Compound & Space group & Case & Method & Remark & Total spin magnetic moment of the cell [μ_B] & Largest local spin magnetic moment μ_spin [μ_B] \\
\hline
Sc3YAl2N6 & #8 & substitutional C on the N site (site 6 of 6), 8.33% C & GGA-PBEsol & - & 0.998 & 0.297 \\
natisite-type Li2TiSiO5 & - & neutral Li on the Ti site, 36-atom cell & BLYP & - & 3 & 1.233 \\
Ge3Si3N8 & P-6 & neutral N interstitial, 28-atom cell & r²SCAN & - & 1 & 0.364 \\
ZnIn2Se4 & #82 & substitutional Sn on the In site (site 2 of 2), under -1% of biaxial strain in the (001) plane, 1 in 10 & r²SCAN & doubtful: the moment doesn't fit the electron count, so bands are partly filled on this k-mesh & 0.750 & 0.113 \\
SnSiO4 & #65 & substitutional N on the O site (next to 1 Si), under +0.8% of biaxial strain in the (001) plane ({001} on the underlying tetragonal axes), 1 in 16 & AM05 & - & 1 & 0.620 \\
Cd2MgS3 & P3m1 & neutral Mg vacancy, 24-atom cell & LDA & doubtful: the moment doesn't fit the electron count, so bands are partly filled on this k-mesh & 1.232 & 0.277 \\
Mg3F2Br4 & #139 & substitutional S on the Br site, 1 in 16 & r²SCAN & - & 1 & 0.507 \\
ScAlO3 & #8 & substitutional Ti on the Sc site (4-fold site), 25% Ti & GGA-PBEsol & - & 1 & 0.559 \\
SnSi2CGe2 & #156 & substitutional Ga on the Sn site (4-fold site), 25% Ga & LDA & doubtful & 0.000 & 0.000 \\
HfZrSn2S8 & P3m1 & neutral H interstitial, 36-atom cell & PBE+D3(BJ) & doubtful & 0.392 & 0.058 \\
Föppl-structure LiO & - & substitutional N on the O site, 1 in 16 & GGA-PBE & - & 1.001 & 0.426 \\
cubic K2PtBr6 & - & substitutional Se on the Br site, 1 in 24 & revTPSS & - & 1 & 0.477 \\